Computed values

LaZnGa2 (R-3m), with the lattice vectors of LaAuGa2
functional: HSE03
computed E_gap: 0.00 eV

La2Sc2Si2N (I4/mmm)
functional: r2SCAN meta-GGA
ΔHf: -1.22 eV/atom